Calculated properties

Na5Ti3O8 (No. 22) by r2SCAN (remark: the magnetic order is undecided) => largest local moment 0.33 Bohr magnetons, spontaneous magnetization 0.07 T, energy advantage of parallel spin alignment over the best alternative arrangement 0.0 meV per magnetic atom
CeNiGa6 (No. 123) by r2SCAN => largest local moment 0.98 Bohr magnetons, spin polarization ratio at the Fermi energy (absolute value) 0.0 %
Ti2In (No. 139) by r2SCAN => largest local moment 0.76 Bohr magnetons, spontaneous magnetization 0.00 T, spin polarization ratio at the Fermi energy (absolute value) 0.0 %, energy advantage of parallel spin alignment over the best alternative arrangement -32 meV per magnetic atom
CoRh2Te4 (No. 227) by PBE => largest local moment 0.59 Bohr magnetons, spontaneous magnetization 0.05 T, spin polarization ratio at the Fermi energy (absolute value) 49 %, energy advantage of parallel spin alignment over the best alternative arrangement 4 meV per magnetic atom
K2AgHgCl6 (No. 14) by r2SCAN+rVV10 => largest local moment 0.35 Bohr magnetons, spontaneous magnetization 0.00 T, energy advantage of parallel spin alignment over the best alternative arrangement -12 meV per magnetic atom
Rb2CuNiCl6 (No. 139) by r2SCAN+rVV10 => largest local moment 1.45 Bohr magnetons, spontaneous magnetization 0.00 T, energy advantage of parallel spin alignment over the best alternative arrangement -8 meV per magnetic atom
CrB3O6 (No. 176) by r2SCAN+U => largest local moment 2.42 Bohr magnetons, spontaneous magnetization 0.00 T, energy advantage of parallel spin alignment over the best alternative arrangement -74 meV per magnetic atom
Rb2CrCl4 (No. 136) by r2SCAN+rVV10 => largest local moment 3.32 Bohr magnetons, spontaneous magnetization 0.00 T, energy advantage of parallel spin alignment over the best alternative arrangement 0.0 meV per magnetic atom [experiment: Rb2CrCl4 (K2NiF4 type, I4/mmm): ordered moment = 3.8 μB (for Cr, 4.3 K, neutron scattering); Rb2CrCl4 (phase not stated): saturation magnetisation = 0.227 T]